First-principles data

hexagonal ordered W$_{0.5}$Mo$_{0.5}$Se$_{2}$ (P$\bar{6}$m2), neutral Se on the Mo site, 24 atoms per supercell
functional: rev-vdW-DF2
average outward displacement of the defect's nearest neighbors: 0.104 angstrom
maximum host-atom displacement Δr$_{max}$: 0.175 angstrom

trigonal W$_{3}$MoS$_{7}$Se (P3m1), neutral Se monovacancy, 48 atoms per supercell
functional: PBE+D3(BJ)
average outward displacement of the defect's nearest neighbors: -0.049 angstrom
maximum host-atom displacement Δr$_{max}$: 0.057 angstrom

Hf4TiC5 (R-3m), neutral C vacancy (site 2 of 3), 40-atom cell
functional: r²SCAN
average outward displacement of the defect's nearest neighbors: 0.074 angstrom
maximum host-atom displacement Δr$_{max}$: 0.080 angstrom

rhombohedral hafnium molybdenum carbide Hf$_{3}$MoC$_{4}$ (R$\bar{3}$m), neutral C monovacancy (next to 6 Hf), 32 atoms per supercell
functional: GGA-PBEsol
average outward displacement of the defect's nearest neighbors: 0.068 angstrom
maximum host-atom displacement Δr$_{max}$: 0.146 angstrom

tetragonal strontium calcium tantalum oxide Sr$_{2}$CaTa$_{3}$O$_{9}$ (P4/mmm), neutral Ta monovacancy (site 1 of 2), 30 atoms per supercell
functional: GGA-PBEsol
average outward displacement of the defect's nearest neighbors: 0.096 angstrom
maximum host-atom displacement Δr$_{max}$: 0.377 angstrom

Mg3Zn2O5 (I4/mmm), neutral Zn-on-Mg antisite (site 2 of 2), 50-atom cell
functional: r²SCAN
average outward displacement of the defect's nearest neighbors: 0.025 angstrom
maximum host-atom displacement Δr$_{max}$: 0.025 angstrom

monoclinic ordered Sn$_{0.2}$Si$_{0.3}$Ge$_{0.5}$ (Cm), neutral Ge monovacancy (site 4 of 5), 30 atoms per supercell
functional: GGA-PBE
average outward displacement of the defect's nearest neighbors: -0.657 angstrom
maximum host-atom displacement Δr$_{max}$: 2.300 angstrom

triclinic Ge$_{11}$Si (P1), neutral Ge monovacancy (site 11 of 11), 24 atoms per supercell
functional: GGA-PBE
average outward displacement of the defect's nearest neighbors: -0.160 angstrom
maximum host-atom displacement Δr$_{max}$: 0.237 angstrom

Li3Al2GaO6 (C2/m), neutral Li vacancy (site 1 of 2), 48-atom cell
functional: r²SCAN
average outward displacement of the defect's nearest neighbors: 0.055 angstrom
maximum host-atom displacement Δr$_{max}$: 0.111 angstrom

monoclinic InGaAl4N6 (Cm, no. 8), neutral nitrogen vacancy (site 5 of 6), 36 atoms/cell
functional: GGA-PBE
average outward displacement of the defect's nearest neighbors: -0.066 angstrom
maximum host-atom displacement Δr$_{max}$: 0.271 angstrom

tetragonal strontium manganese oxide SrMnO$_{3}$ (I4/mcm), neutral Mn monovacancy, 40 atoms per supercell
functional: GGA-PBEsol
average outward displacement of the defect's nearest neighbors: 0.149 angstrom
maximum host-atom displacement Δr$_{max}$: 0.159 angstrom

tetragonal tantalum titanium carbide Ta$_{3}$TiC$_{4}$ (P4/mmm), neutral Ti monovacancy, 32 atoms per supercell
functional: GGA-PBEsol
average outward displacement of the defect's nearest neighbors: 0.057 angstrom
maximum host-atom displacement Δr$_{max}$: 0.074 angstrom

CsCl-type AgY, neutral Ag monovacancy, 32 atoms per supercell
functional: r²SCAN
average outward displacement of the defect's nearest neighbors: -0.027 angstrom
maximum host-atom displacement Δr$_{max}$: 0.027 angstrom

Na6Cl5Br (P2/m), neutral Na vacancy (site 3 of 4), 24-atom cell
functional: GGA-PBE
average outward displacement of the defect's nearest neighbors: 0.041 angstrom
maximum host-atom displacement Δr$_{max}$: 0.145 angstrom

orthorhombic niobium tungsten molybdenum selenide Nb$_{2}$WMoSe$_{8}$ (Pmm2), neutral Nb monovacancy (site 1 of 2), 24 atoms per supercell
functional: r²SCAN+D3(BJ)
average outward displacement of the defect's nearest neighbors: 0.054 angstrom
maximum host-atom displacement Δr$_{max}$: 0.540 angstrom

trigonal ordered Cd$_{0.5}$Hg$_{0.5}$S (P3m1), neutral S monovacancy (site 5 of 6), 36 atoms per supercell
functional: GGA-PBEsol
average outward displacement of the defect's nearest neighbors: -0.373 angstrom
maximum host-atom displacement Δr$_{max}$: 1.134 angstrom